1. BiPoCl (space group P3m1, #156): r²SCAN+rVV10 volume 34 Å³ per atom
2. body-centered cubic Mo: PBE magnetic moment 0.0 μB per atom
3. HgWO4 (space group C2/c): HSE06 computed band gap 3.7 eV
4. Cs₃RbI₄ (space group Im3̄m, #229): r2SCAN density 4.31 g/cm³, energy above competing phases 12 meV/atom, cohesive energy 2.73 eV/atom
5. KRe₃O₂N₄ (space group Amm2, #38): r²SCAN+rVV10 formation energy -0.8 eV per atom
6. KSbSe₂ (space group P1̄, #2): r²SCAN+rVV10 formation energy -0.8 eV per atom
7. CuNi4O5 (space group I4/m): r²SCAN+U formation energy -1.1 eV per atom
8. Na2HgSiS4 (space group I-4): a fit to the RPA's screening (on r²SCAN's bands) inverse range of the screening 1.16 Å⁻¹
9. CsInF₄ (space group P4/mmm, #123): PBE magnetic moment 0.0 μB per atom
10. KCoS₂ (space group C2/c, #15): r2SCAN largest atomic moment 2.38 μB, magnetisation 0.12 T, lead of parallel spins over the best other order -107 meV per magnetic atom
11. AlP (space group Cmc2₁, #36): r2SCAN volume 22 Å³ per atom
12. Hf₂Ta₂O₉ (space group P1̄, #2): HSE06 computed band gap 4.6 eV
13. NiMn₂F₆ (space group P1̄, #2): r²SCAN+U formation energy -2.7 eV per atom
14. LuRhO₃ (space group R3̄, #148), spin-unpolarized: r2SCAN volume 12 Å³ per atom
15. Hg2CdZnTe4 (space group I-42m): r²SCAN with spin-orbit coupling overall share of the conduction edge's spins on one axis in r2SCAN 50 %, valley splitting of the valence edge in r2SCAN 0.000 meV
16. Mn₂PtBe₃ (space group P6₃/mmc, #194): PBE magnetic moment 0.0 μB per atom
17. NiFe₄Ti₃O₁₂ (space group P1, #1): r²SCAN+U lead of parallel spins over the best other order -25 meV per magnetic atom
18. Li₂PmZn₄ (space group I4/mmm, #139): r2SCAN (remark: 4f moments left out) magnetic moment 0.0 μB per atom
19. NaClO4·H2O (space group C2/c): DD-r²SCANH computed band gap 11.1 eV
20. K2TeI4 (space group P4/mmm): r2SCAN density 3.69 g/cm³, energy above competing phases 39 meV/atom, cohesive energy 2.29 eV/atom
21. LiPtCrO₄ (space group Imma, #74): HSE06 computed band gap 3.3 eV
22. KBiTi₂O₆ (space group P4/mmm, #123): r²SCAN+U formation energy -2.6 eV per atom
23. Ni₆Sn₂Si (space group P6̄2m, #189): r2SCAN volume 13 Å³ per atom
24. LiBC (space group P-6m2): LDA formation energy -0.4 eV per atom